{"formula": "AuBiPb", "sg": "F-43m", "xc": "linear response in PBEsol, with spin-orbit coupling", "λ with SOC": 0.64}